DFT results

Formula, Symmetry, Theory, Remark, Result
rhombohedral Ru3 Sc2 Zn1, R3̄m, r2SCAN, -, product of resistivity and electron mean free path along the least favourable axis 15.0 ×10⁻¹⁶ Ω m²; spin polarization P of the electric current -16 %
trigonal Cs3 O6 Rb1 Te2, P3̄m1, r2SCAN+rVV10, -, ab-plane effective electron mass 1.1 m_e; electron effective mass along [001] 5.0 m_e
tetragonal La2 N6 Sr1 Ta2, I4/mmm, r2SCAN, -, "number of 2p electrons per nitrogen atom in filled states 4.1; nitrogen 2p band centre (filled states only, valence band top at zero) -2.94 eV"
EuCu3Fe4O12, Im-3, r2SCAN+U, -, magnetic moment at the O site 0.00 Bohr magnetons
Y2Mn4Ga3C3, C2, r2SCAN, -, Drude plasma frequency 1.91 eV; rms band velocity at the Fermi level 2.42 ×10⁵ m/s; resistivity–mean free path product (ρλ) 36.6 ×10⁻¹⁶ Ω m²; minimum plasma frequency 1.11 eV; max. plasma freq. 2.20 eV; best-axis ρλ 28.7 ×10⁻¹⁶ Ω m²
tetragonal Mn1 Rh9 Sc2, P4/mmm, r2SCAN, -, Mn quadrupolar coupling magnitude 2.57 MHz; max. NQR freq. (Mn) 0.715 MHz
tetragonal Ba1 O4 Pa1 Rb1, I4mm, r2SCAN, -, calculated min. direct gap 3.65 eV; bandgap calculated with spin–orbit coupling (SOC) 3.19 eV
triclinic Co3 La4 Ni1 O12, P1̄, r2SCAN+U, -, magnetization M 0.3 μB/atom
tetragonal Ge2 Ir1 La1 Pd1, P4/nmm, r2SCAN, -, average Bader charge of La 1.62 e; average Bader charge of Ir -0.88 e; average Bader charge of Pd -0.88 e; average Bader charge of Ge 0.07 e
SrHgSiS4, Ama2, r2SCAN+rVV10 shifted to the HSE06 gap, -, a-axis refractive index at 589 nm 2.32; real part of the refractive index for E ∥ b at 589 nm 2.40; c-axis refractive index at 589 nm 2.55
orthorhombic Ag1 Au2 In1, Pmmn, r2SCAN, "metallic, and in good metals electrons carry most of the heat", ratio of bulk to shear moduli (K/G) 5.71; longitudinal wave velocity 3.15 km s⁻¹; transverse acoustic velocity 1.19 km s⁻¹; average sound velocity 1.35 km s⁻¹; Debye temperature TD 152 K; minimum lattice contribution to the thermal conductivity 0.44 W m⁻¹ K⁻¹
monoclinic Ni1 Pd2 Pt1, C2/m, r2SCAN, -, formation energy 0.0 eV atom⁻¹